Calculated properties

Calculations on the gadolinium copper tin sulfide Gd₃CuSnS₇ (P6₃) with r²SCAN and HSE06 yield a stiffness coefficient c11 of 113 GPa, a stiffness coefficient c12 of 38.3 GPa, a stiffness coefficient c13 of 48.5 GPa, a stiffness coefficient c33 of 70.7 GPa and a stiffness coefficient c44 of 32.1 GPa. Calculations on high-temperature La₂WO₆ with r2SCAN yield a stiffness coefficient c11 of 196 GPa, a stiffness coefficient c12 of 97.6 GPa, a stiffness coefficient c13 of 85.3 GPa, a stiffness coefficient c22 of 204 GPa, a stiffness coefficient c23 of 100 GPa and a stiffness coefficient c33 of 199 GPa. Calculations on Bi6HfO8(PO4)2 (C2) with r2SCAN yield a stiffness coefficient c11 of 86.6 GPa, a stiffness coefficient c12 of 24.8 GPa, a stiffness coefficient c13 of 45.6 GPa, a stiffness coefficient c22 of 159 GPa, a stiffness coefficient c23 of 30.1 GPa and a stiffness coefficient c33 of 129 GPa. With r²SCAN+rVV10 and r²SCAN, we obtain for the magnesium mercury selenide MgHgSe₂ (Pmn2₁) a stiffness coefficient c11 of 73.3 GPa, a stiffness coefficient c12 of 44.8 GPa, a stiffness coefficient c13 of 39.2 GPa, a stiffness coefficient c22 of 67.8 GPa, a stiffness coefficient c23 of 35.0 GPa and a stiffness coefficient c33 of 81.8 GPa. Calculations on Al₅P₃S₃ (Pmm2) with r2SCAN yield a stiffness coefficient c11 of 138 GPa, a stiffness coefficient c12 of 15.5 GPa, a stiffness coefficient c13 of 41.6 GPa, a stiffness coefficient c22 of 123 GPa, a stiffness coefficient c23 of 38.5 GPa and a stiffness coefficient c33 of 88.5 GPa. Calculations on lithium zinc germanate (Li₂ZnGeO₄) (Pmn2₁) with r2SCAN yield a stiffness coefficient c11 of 211 GPa, a stiffness coefficient c12 of 68.6 GPa, a stiffness coefficient c13 of 59.9 GPa, a stiffness coefficient c22 of 142 GPa, a stiffness coefficient c23 of 51.9 GPa and a stiffness coefficient c33 of 163 GPa. With r²SCAN+rVV10 and r²SCAN, we obtain for the magnesium cadmium selenide MgCd₂Se₃ (Imm2) a stiffness coefficient c11 of 78.7 GPa, a stiffness coefficient c12 of 33.2 GPa, a stiffness coefficient c13 of 47.4 GPa, a stiffness coefficient c22 of 78.1 GPa, a stiffness coefficient c23 of 46.8 GPa and a stiffness coefficient c33 of 63.5 GPa. With r²SCAN+U and HSE06, we obtain for Na2Mn2O3 (P43212) a stiffness coefficient c11 of 117 GPa, a stiffness coefficient c12 of 52.0 GPa, a stiffness coefficient c13 of 56.9 GPa, a stiffness coefficient c33 of 96.9 GPa, a stiffness coefficient c44 of 32.5 GPa and a stiffness coefficient c66 of 15.8 GPa. Calculations on Zn₂Sn₂AsP₃ (C2) with r2SCAN yield a stiffness coefficient c11 of 126 GPa, a stiffness coefficient c12 of 52.4 GPa, a stiffness coefficient c13 of 35.2 GPa, a stiffness coefficient c22 of 107 GPa, a stiffness coefficient c23 of 52.2 GPa and a stiffness coefficient c33 of 125 GPa. Calculations on WO(PO₄) (P2₁2₁2₁) with r²SCAN+U and HSE06 yield a stiffness coefficient c11 of 130 GPa, a stiffness coefficient c12 of 27.6 GPa, a stiffness coefficient c13 of 9.6 GPa, a stiffness coefficient c22 of 130 GPa, a stiffness coefficient c23 of 51.8 GPa and a stiffness coefficient c33 of 142 GPa. Calculations on PbFe3(PO4)(SO4)(OH)6 (R3m) with r²SCAN+U and HSE06 yield a stiffness coefficient c11 of 149 GPa, a stiffness coefficient c12 of 43.5 GPa, a stiffness coefficient c13 of 41.5 GPa, a stiffness coefficient c33 of 107 GPa, a stiffness coefficient c44 of 44.2 GPa and a stiffness coefficient c14 of -1.4 GPa. With r2SCAN, we obtain for Bi(TeO₃)F (Pca2₁) a stiffness coefficient c11 of 96.5 GPa, a stiffness coefficient c12 of 39.0 GPa, a stiffness coefficient c13 of 38.9 GPa, a stiffness coefficient c22 of 126 GPa, a stiffness coefficient c23 of 24.7 GPa and a stiffness coefficient c33 of 113 GPa. With r2SCAN, we obtain for K3Nb(O2)4 (I-42m) a stiffness coefficient c11 of 89.3 GPa, a stiffness coefficient c12 of 28.7 GPa, a stiffness coefficient c13 of 16.9 GPa, a stiffness coefficient c33 of 54.5 GPa, a stiffness coefficient c44 of 12.7 GPa and a stiffness coefficient c66 of 16.7 GPa. Calculations on NaGdMgWO₆ (P2₁) with r²SCAN and HSE06 yield a stiffness coefficient c46 of -0.2 GPa. With r2SCAN, we obtain for GeO2 (Ima2) a stiffness coefficient c44 of 10.4 GPa, a stiffness coefficient c55 of 13.5 GPa and a stiffness coefficient c66 of 27.2 GPa. Calculations on Cu₂C₅NH₄SBr (Pc) with r2SCAN yield a stiffness coefficient c46 of -4.8 GPa.